DFT results

With DFT (LDA), we obtain for Cd2HgMg2SeTe4 in Cm (biaxially strained by -3% in the (010) plane, cell otherwise fixed) a calculated minimum direct energy gap of 0.679 eV.
Calculations on AlSb in F-43m (-1.2% biaxial strain in the (001) plane) with DD-RSH-CAM yield a calculated minimum direct energy gap of 2.079 eV. Measurements on unstrained AlSb (sphalerite, F-43m) find a smallest direct gap of 2.38 eV.
With DD-RSH-CAM, we obtain for MgAl2O4 in R3m a calculated minimum direct energy gap of 8.738 eV.
Calculations on F8Sn2Zr in C2/m with rVV10 yield a calculated minimum direct energy gap of 3.856 eV.
With PBE0, we obtain for beta-SeO2 in Pmc21 (+0.8% biaxial strain in the (001) plane) a calculated minimum direct energy gap of 6.054 eV.
Calculations on GaInSe2 in P3m1 (under an applied pressure of 1.5 GPa) with HSE06+D3 yield a calculated minimum direct energy gap of 1.269 eV.
With DD-r²SCANH, we obtain for Br3ClHf2S4 in P1 a calculated minimum direct energy gap of 3.378 eV.
With HISS, we obtain for CsCuK4O2Se in P4/mmm (uniaxial [001] strain of +1.5%) a calculated minimum direct energy gap of 3.103 eV.
With r²SCAN50, we obtain for BiScSe3 in P21/m a calculated minimum direct energy gap of 3.863 eV.
Calculations on Pb2SeSn4Te5 in P3m1 with WC (remark: doubtful: the gap is so narrow that the bands may be crossed or inverted) yield a calculated minimum direct energy gap of 0.046 eV.
With r²SCAN+D3(BJ), we obtain for InO6Sc3 in R-3 a calculated minimum direct energy gap of 4.865 eV.
With HSE03, we obtain for As3GaIn6Sb4 in Cm (under an applied pressure of 4 GPa) a calculated minimum direct energy gap of 0.314 eV.